Computed values

Formula, Symmetry, Case, Method, Remark, net magnetic moment μ [μ_B/atom]
CsTmS2, R-3m, +1% biaxial strain in the (0001) plane, DFT-PBEsol, -, 0.50
CeZnCd, P-62m, -, HSE12s, doubtful, 0.44
Pb2FeNbO6, Fm-3m, on the lattice of Pb2AlNbO6, MS2, -, 0.10
MnRh2WO8, P2/m, -, DFT-r2SCAN, -, 0.27
La2FePdGe4, Amm2, spins ferromagnetic, SOGGA, -, 0.20
CrV2CN2, Fmmm, -0.5% biaxial strain in the (001) plane, DFT-PBEsol, -, 0.00
MnCo3Pt2Ni2, P-4m2, -, r2SCAN+rVV10, -, 1.44
Zr2PdMn3Al2, P3m1, -1.6% biaxial strain in the (10-10) plane, DFT-r2SCAN, -, 1.25